Computed values

crystal, system, method, remark, result
V_O with added F near the a-SiO2/a-InGaZnO4 interface (model 2), "in the amorphous InGaZnO4, 2.1 Å away from interface 2", HSE06, one site in one model; a lower structure may be missing; not checked against measurements, "binding energy with respect to atomic F (positive = exothermic binding) at EF = EV of amorphous InGaZnO4 1.86 eV; binding energy of F relative to a free F atom (positive if bound), Fermi level at midgap of amorphous InGaZnO4 3.17 eV; binding energy of F relative to a free F atom (positive if bound), Fermi level at the CBM of amorphous InGaZnO4 4.48 eV"
Si dangling bond (backed by three O) with added F near the interface of nitrided SiO2 on Si(001), "in the amorphous SiO2, 5.9 Å away from interface 1", HSE06, "one site in one model; the site was built around H, so may be tight; a lower structure may be missing; not checked against measurements", "binding energy Eb referenced to an isolated F atom, positive for a bound state, with the defect charge unchanged at 0 6.66 eV; F binding energy with respect to the isolated atom, Fermi energy at the valence-band edge of Si (positive if binding is favourable) 6.48 eV; binding energy referenced to a single F atom in vacuum (Fermi level midway between the Si VBM and CBM, positive for exothermic binding) 6.66 eV; binding energy Eb with respect to a free F atom (EF at the Si CBM, Eb > 0 if bound) 6.66 eV"
V_O with added F near the a-Al2O3/a-InGaZnO4 interface, "in the amorphous Al2O3, 1.2 Å away from interface 1", HISS, one site in one model; includes a wider rearrangement of the stack; a lower structure may be missing; not checked against measurements, "binding energy with respect to atomic F (positive = exothermic binding) at EF = EV of amorphous InGaZnO4 1.52 eV; binding energy of F relative to a free F atom (positive if bound), Fermi level at midgap of amorphous InGaZnO4 3.30 eV; binding energy of F relative to a free F atom (positive if bound), Fermi level at the CBM of amorphous InGaZnO4 5.07 eV"
V_O with added F near the a-HfO2/a-In3GaZn2O8 interface, "in the amorphous In3GaZn2O8, 0.5 Å away from interface 2", HISS, one site in one model; the defect moves or rebonds away from this site; a lower structure may be missing; not checked against measurements, "binding energy with respect to atomic F (positive = exothermic binding) at EF = EV of amorphous In3GaZn2O8 1.82 eV; binding energy of F relative to a free F atom (positive if bound), Fermi level at midgap of amorphous In3GaZn2O8 3.42 eV; binding energy of F relative to a free F atom (positive if bound), Fermi level at the CBM of amorphous In3GaZn2O8 5.01 eV"
Si dangling bond (backed by three C) with added F near the interface of nitrided SiO2 on the polar faces of 4H-SiC, "0.7 Å into the 4H-SiC from interface 1, the Si face, (0001), of 4H-SiC against nitrided SiO2", HSE06, "one site in one model; the site was built around H, so may be tight; a lower structure may be missing; not checked against measurements", "binding energy Eb referenced to an isolated F atom, positive for a bound state, with the defect charge unchanged at 0 6.40 eV; energy required to remove the bound F as a free atom when the Fermi level lies at the 4H-SiC valence band maximum (VBM) 4.86 eV; fluorine binding energy referenced to the isolated atom (Fermi energy at the center of the 4H-SiC bandgap, positive if favorable) 6.40 eV; F binding energy relative to the gas-phase atom (positive when bound, electron chemical potential at the 4H-SiC CBM) 6.10 eV"
V_O with added F near the a-Al2O3/a-SiO2 interface, "in the amorphous Al2O3, 0.6 Å away from interface 1", HISS, one site in one model; not checked against measurements, "binding energy Eb referenced to an isolated F atom, positive for a bound state, with the defect charge unchanged at 0 4.03 eV"
O vacancy with added F near the interface of Al2O3 on As-terminated In0.5Ga0.5As(001), "1.0 Å into the amorphous Al2O3 from interface 1, the upper As-terminated (001) face of In0.5Ga0.5As against Al2O3", r2SCAN, one site in one model; includes a wider rearrangement of the stack; not checked against measurements, "Eb vs. free F atom (EF = EV of In0.5Ga0.5As, positive when bound) 5.13 eV; E_bind(F) (isolated-atom reference, exothermic positive, EF at midgap of In0.5Ga0.5As) 5.03 eV; BE w.r.t. free F atom (positive = bound, EF at In0.5Ga0.5As CB edge) 4.94 eV"
V_O with added F near the a-HfO2/a-InGaZnO4 interface, "in the amorphous HfO2, 1.1 Å away from interface 1", HSE06, one site in one model; a nearby site is lower; a lower state of another sort isn't counted; a lower structure may be missing; includes a wider rearrangement of the stack; not checked against measurements, "binding energy with respect to atomic F (positive = exothermic binding) at EF = EV of amorphous InGaZnO4 3.98 eV; binding energy of F relative to a free F atom (positive if bound), Fermi level at midgap of amorphous InGaZnO4 5.29 eV; binding energy of F relative to a free F atom (positive if bound), Fermi level at the CBM of amorphous InGaZnO4 6.60 eV"